Relaxed structures from a DFT study of these cases:
- bulk polar (Pca21) Hf0.5Zr0.5O2; ordered alloy, stress-free
- bulk rock-salt TiN; stress-free
- a shorted capacitor of polar (Pca21) Hf0.5Zr0.5O2 (001) between Ti-ended TiN(111) electrodes; 8 cation planes thick, ordered alloy, rock-salt TiN strained to fit the film, abrupt single-domain model

They can include metastable forms, forms that only their symmetry keeps from distorting, and reference structures, such as a clean host or a free molecule. Many lattices were held, and may come from another functional. Learned potentials proposed many of the starting structures, and made any amorphous part.

A periodic stack of film and electrode (24 Hf, 30 N, 96 O, 10 Ru, 30 Ti and 24 Zr atoms), relaxed in r2SCAN+rVV10 with its third lattice vector free:
214
Lattice="5.2453 0 0 0.0046 15.1053 0 1.3439 4.6645 29.6806" pbc="T T T"
Zr 2.57 2.426 0.022
Hf 5.19 4.947 0.03
Zr 2.526 7.545 0.031
Hf 5.206 9.9 0.093
Zr 2.585 12.538 0.112
O 3.458 5.865 0.618
O 0.818 1.496 0.685
O 0.829 6.592 0.72
O 3.439 0.767 0.788
O 3.465 10.905 0.789
O 0.829 11.552 0.77
O 4.117 3.448 1.071
O 1.484 3.909 1.072
O 1.46 13.954 1.143
O 4.116 8.505 1.156
O 4.138 13.548 1.216
O 1.475 8.952 1.266
Hf 0.235 2.501 2.47
Zr 2.861 4.877 2.472
Hf 0.268 7.568 2.549
Zr 2.877 9.909 2.595
Hf 0.248 12.59 2.552
Zr 2.877 14.929 2.566
O 1.998 1.56 3.134
O 4.644 5.835 3.119
O 4.642 0.815 3.203
O 2.023 6.592 3.153
O 4.674 10.862 3.211
O 2.036 11.647 3.179
O 3.929 3.484 3.669
O 1.287 3.903 3.668
O 3.963 8.496 3.754
O 1.317 8.936 3.793
O 3.956 13.536 3.769
O 1.299 13.975 3.75
Zr 2.528 2.503 5.015
Hf 5.154 4.848 4.997
Zr 2.528 7.543 5.081
Hf 5.156 9.882 5.084
Zr 2.529 12.578 5.088
Hf 5.149 14.917 5.064
O 3.379 5.792 5.613
O 3.363 15.862 5.633
O 0.746 1.546 5.653
O 0.738 6.579 5.653
O 3.363 10.819 5.651
O 0.74 11.618 5.689
O 4.096 3.463 6.224
O 1.447 3.902 6.221
O 4.083 8.493 6.299
O 1.439 8.934 6.312
O 4.086 13.53 6.301
O 1.437 13.973 6.291
Hf 5.491 2.519 7.528
Zr 2.868 4.863 7.536
Hf 5.499 7.568 7.583
Zr 2.874 9.897 7.608
Hf 5.497 12.592 7.592
Zr 2.873 14.921 7.588
O 2.035 1.582 8.12
O 4.663 5.818 8.146
O 2.043 6.62 8.133
O 2.048 11.66 8.148
O 4.676 10.838 8.172
O 4.669 15.881 8.15
O 3.956 3.471 8.755
O 1.313 3.908 8.751
O 3.975 8.499 8.828
O 1.321 8.947 8.838
O 3.967 13.53 8.827
O 1.326 13.98 8.818
Zr 2.533 2.499 10.048
Hf 5.159 4.857 10.03
Zr 2.526 7.578 10.111
Hf 5.143 9.892 10.122
Zr 2.52 12.573 10.129
Hf 5.145 14.897 10.085
O 3.367 5.797 10.624
O 3.331 10.791 10.626
O 0.695 11.672 10.634
O 3.354 15.844 10.625
O 0.716 16.676 10.613
O 0.731 6.606 10.659
O 4.089 3.472 11.265
O 1.443 3.913 11.265
O 1.412 13.998 11.347
O 4.06 8.493 11.363
O 1.43 8.959 11.37
O 4.068 13.531 11.357
Hf 5.496 2.498 12.502
Zr 2.883 4.877 12.528
Hf 5.505 7.568 12.592
Hf 5.499 12.591 12.62
Zr 2.88 14.912 12.621
Zr 2.891 9.911 12.677
O 4.757 10.75 13.038
O 2.122 11.76 12.983
O 2.088 16.749 13
O 4.707 5.773 13.127
O 2.08 6.641 13.106
O 4.703 15.856 13.13
O 3.992 3.445 13.771
O 1.338 3.912 13.784
O 4.025 8.428 13.891
O 1.331 8.91 13.908
O 3.994 13.519 13.879
O 1.343 14.016 13.882
Zr 2.526 2.501 14.944
Hf 5.132 4.781 15.01
Zr 2.542 7.516 15.085
Hf 5.118 9.879 15.124
Zr 2.502 12.532 15.054
Hf 5.11 14.918 15.135
O 3.175 10.608 15.182
O 5.848 11.768 15.27
O 3.188 15.758 15.381
O 0.706 16.748 15.44
O 3.316 5.662 15.485
O 0.707 6.541 15.56
O 3.992 3.359 16.351
O 1.374 3.846 16.375
O 4.008 8.331 16.448
O 3.969 13.42 16.402
O 1.331 13.977 16.426
O 1.411 8.882 16.46
O 4.788 10.578 17.227
Hf 5.465 12.424 17.401
O 4.726 15.682 17.366
Hf 5.494 17.498 17.406
Zr 2.872 4.825 17.48
Hf 5.547 7.371 17.463
Zr 2.922 9.881 17.512
O 2.155 11.749 17.461
Zr 2.884 14.92 17.465
O 2.18 6.647 17.82
O 4.692 5.599 17.986
O 1.888 16.603 18.289
Ru 2.161 12.171 19.545
Ru 2.286 3.175 19.846
Ru 4.92 4.334 19.755
Ru 1.874 6.185 19.976
Ru 2.19 15.006 20.012
Ru 4.724 7.724 20.09
Ru 2.13 9.205 20.116
Ru 4.695 13.512 20.078
Ru 4.678 16.553 20.148
Ru 4.669 10.696 20.195
N 3.091 4.693 20.751
N 5.445 6.036 20.89
N 2.932 7.605 20.924
N 5.838 12.107 20.921
N 2.914 16.657 20.891
N 5.738 18.073 20.868
N 5.593 9.169 21.015
N 2.879 10.778 20.969
N 2.922 13.472 20.958
N 5.606 15.05 20.993
Ti 1.232 4.582 22.027
Ti 3.874 18.174 22.023
Ti 3.802 6.065 22.138
Ti 1.207 7.58 22.15
Ti 3.819 9.124 22.195
Ti 1.18 13.605 22.206
Ti 3.84 15.108 22.159
Ti 1.225 16.633 22.16
Ti 1.182 10.635 22.294
Ti 3.822 12.089 22.263
N 4.717 4.566 23.262
N 2.068 6.07 23.305
N 4.695 7.592 23.337
N 2.111 15.122 23.339
N 4.723 16.644 23.295
N 2.118 18.173 23.257
N 2.082 9.083 23.385
N 4.691 10.601 23.431
N 2.087 12.11 23.422
N 4.719 13.611 23.382
Ti 2.951 4.564 24.575
Ti 5.593 6.069 24.594
Ti 2.954 7.576 24.641
Ti 5.609 15.124 24.613
Ti 2.998 16.66 24.58
Ti 5.581 18.176 24.564
Ti 5.566 9.101 24.658
Ti 2.975 10.606 24.704
Ti 5.582 12.114 24.723
Ti 2.974 13.623 24.66
N 1.26 16.659 25.72
N 3.835 18.168 25.734
N 1.19 4.57 25.761
N 3.819 6.062 25.782
N 1.227 7.582 25.819
N 3.878 15.156 25.774
N 3.851 9.062 25.895
N 1.196 10.606 25.872
N 3.827 12.113 25.882
N 1.222 13.613 25.857
Ti 4.77 16.663 26.813
Ti 2.095 18.174 26.836
Ti 4.647 4.558 26.887
Ti 2.022 6.052 26.906
Ti 4.755 7.507 26.894
Ti 2.098 9.107 26.903
Ti 2.139 15.154 26.851
Ti 4.714 10.579 27.002
Ti 2.109 12.109 27.017
Ti 4.686 13.654 26.953
O 5.683 15.215 28.016
O 3.071 16.698 27.99
O 2.791 4.501 28.148
O 5.573 5.939 28.135
O 5.494 18.202 28.209
O 2.794 13.705 28.297
Hf 6.46 19.645 29.651

A periodic stack of film and electrode (24 Hf, 30 N, 96 O, 10 Ru, 30 Ti and 24 Zr atoms), relaxed in r2SCAN+rVV10 with its third lattice vector free:
214
Lattice="5.2453 0 0 0.0046 15.1053 0 -1.3886 1.794 29.7175" pbc="T T T"
O 3.466 5.922 0.662
O 3.506 10.903 0.699
O 3.581 0.954 0.781
O 0.879 6.483 0.783
O 0.879 11.513 0.765
O 4.157 13.555 1.036
O 0.956 1.363 1.102
O 1.455 8.943 1.055
O 4.118 3.567 1.178
O 1.46 3.87 1.217
O 4.11 8.521 1.189
O 1.525 13.945 1.181
Zr 2.827 9.966 2.43
Hf 0.208 12.639 2.425
Zr 2.787 15.111 2.435
Hf 0.187 2.608 2.544
Zr 2.828 4.948 2.451
Hf 0.226 7.605 2.455
O 4.584 5.97 3.237
O 1.977 6.63 3.224
O 4.556 11.009 3.236
O 1.945 11.635 3.217
O 4.518 0.985 3.332
O 1.919 1.572 3.391
O 3.882 8.634 3.726
O 1.234 8.99 3.688
O 3.837 13.693 3.665
O 1.186 14.002 3.719
O 3.853 3.622 3.757
O 1.233 3.975 3.763
Hf -0.126 4.955 5.017
Zr 2.516 7.634 4.996
Hf -0.12 9.99 4.979
Zr 2.506 12.675 4.962
Hf -0.125 15.024 4.997
Zr 2.504 2.599 5.067
O 3.389 10.987 5.733
O 3.394 0.922 5.813
O 0.745 1.568 5.832
O 3.38 5.957 5.758
O 0.752 6.627 5.765
O 0.761 11.644 5.767
O 4.095 3.602 6.297
O 1.435 3.971 6.3
O 4.098 8.634 6.271
O 1.455 9 6.258
O 4.096 13.652 6.26
O 1.459 14.022 6.268
Zr 2.824 4.962 7.55
Hf 0.215 7.66 7.524
Zr 2.834 10.018 7.518
Hf 0.221 12.684 7.523
Zr 2.826 15.023 7.544
Hf 0.198 2.601 7.566
O 1.951 1.61 8.297
O 4.582 6 8.306
O 1.948 6.656 8.292
O 4.591 11.015 8.298
O 1.965 11.695 8.278
O 4.554 0.95 8.356
O 3.878 3.613 8.811
O 1.245 3.974 8.819
O 3.891 8.65 8.81
O 1.249 9.014 8.813
O 3.891 13.665 8.824
O 1.239 14.043 8.825
Hf -0.11 4.964 10.049
Zr 2.514 2.566 10.085
Zr 2.52 7.652 10.063
Hf -0.116 9.99 10.06
Zr 2.5 12.687 10.083
Hf -0.143 15.012 10.095
O 0.72 1.598 10.799
O 3.403 5.983 10.824
O 3.395 10.99 10.828
O 0.766 11.646 10.824
O 3.4 0.931 10.92
O 0.786 6.608 10.882
O 4.089 3.622 11.299
O 1.445 3.964 11.339
O 4.12 8.629 11.365
O 1.474 8.997 11.364
O 4.067 13.657 11.388
O 1.43 14.032 11.366
Hf 0.185 2.629 12.559
Zr 2.832 4.965 12.575
Hf 0.259 7.658 12.613
Zr 2.871 9.998 12.616
Hf 0.216 12.656 12.594
Zr 2.803 14.973 12.723
O 1.869 1.608 13.206
O 4.593 6.017 13.426
O -0.617 10.956 13.395
O 1.974 11.672 13.378
O 1.954 6.608 13.455
O 4.441 1.101 13.617
O 3.925 3.635 13.775
O 1.305 3.92 13.864
O 3.966 8.596 13.92
O 1.344 9.009 13.923
O 3.961 13.532 13.906
O 1.16 14.035 13.872
Zr 2.612 2.366 14.975
Hf -0.05 4.9 15.072
Zr 2.429 12.785 15.142
Zr 2.537 7.646 15.199
Hf -0.118 9.934 15.153
Hf -0.406 14.979 15.215
O 0.997 1.283 16.005
O 1.249 6.207 16.129
O 1.162 11.313 16.113
O 3.805 11.285 16.063
O 3.933 3.763 16.186
O 3.882 6.281 16.163
O 1.321 3.674 16.39
O 1.223 8.774 16.45
O 3.898 8.787 16.45
O 0.992 13.783 16.377
O 3.765 1.295 16.506
O 3.725 13.749 16.62
Zr 2.255 15.185 17.257
Hf -0.029 7.378 17.413
Hf -0.147 12.33 17.445
Hf -0.093 2.652 17.46
Zr 2.592 5.001 17.45
Zr 2.558 10.077 17.578
O 0.851 1.277 18.721
O 3.427 2.969 18.714
O 0.753 10.713 18.696
O 3.425 11.958 18.728
O 0.711 13.525 18.916
O 3.318 15.046 18.995
Ti 1.688 3.003 20.021
Ti 4.232 4.504 19.973
Ti 1.599 6.054 20.006
Ti 4.252 10.502 20.044
Ti 4.208 1.456 20.11
Ti 4.192 7.508 20.1
Ti 1.54 9.086 20.087
Ti 1.608 12.011 20.127
Ti 4.213 13.554 20.167
Ti 1.558 15.047 20.181
N -0.102 2.987 21.124
N 2.492 4.51 21.139
N -0.14 6.016 21.105
N 2.435 7.545 21.111
N 2.477 1.473 21.187
N -0.186 9.018 21.182
N 2.479 10.526 21.223
N -0.157 12.022 21.203
N 2.458 13.532 21.234
N -0.18 15.051 21.239
Ti 0.716 1.463 22.343
Ti 3.379 2.986 22.336
Ti 0.718 4.505 22.284
Ti 3.351 6.008 22.317
Ti 0.736 7.512 22.341
Ti 3.328 9.025 22.351
Ti 0.678 10.532 22.403
Ti 3.352 12.033 22.402
Ti 0.723 13.526 22.401
Ti 3.352 15.048 22.382
N -1.013 1.503 23.605
N 1.614 3.003 23.611
N -0.999 4.504 23.602
N 1.62 6.01 23.617
N -1.026 7.517 23.644
N 1.593 9.013 23.655
N -1.035 10.534 23.69
N 1.562 12.033 23.697
N -1.061 13.522 23.7
N 1.608 15.049 23.665
Ti -0.122 5.978 24.749
Ti -0.177 15.075 24.729
Ti -0.096 2.997 24.819
Ti 2.504 4.502 24.783
Ti 2.486 7.506 24.845
Ti -0.145 9.013 24.823
Ti 2.472 10.536 24.8
Ti 2.501 16.579 24.774
Ti -0.19 12.046 24.945
Ti 2.423 13.537 24.928
N 0.809 16.541 25.939
N 3.369 2.985 25.953
N 0.764 4.514 26.01
N 3.426 6.03 26.026
N 0.698 7.501 26.011
N 3.352 9.077 26.085
N 0.733 10.547 26.079
N 3.241 11.934 26.134
N 0.591 13.637 26.087
N 3.358 15.006 26.065
Ru -0.956 16.563 26.821
Ru 1.631 2.967 26.919
Ru -0.998 4.473 26.913
Ru 1.71 6.114 26.929
Ru -1.063 7.611 27.032
Ru 1.546 8.956 26.966
Ru -0.903 10.525 27.147
Ru 1.436 12.182 27.057
Ru -1.183 13.387 27.098
Ru 1.656 14.983 27.054
O 2.595 16.601 28.162
O 2.478 4.534 28.264
O -0.105 2.966 28.379
O -0.118 5.818 28.372
O 2.401 10.605 28.356
O -0.233 15.221 28.364
Zr 1.191 9.355 29.624
Hf 3.763 11.719 29.619
Zr 1.046 4.26 29.688
Hf 3.808 6.729 29.697
Zr 1.15 14.317 29.666
Hf -1.317 16.795 29.704
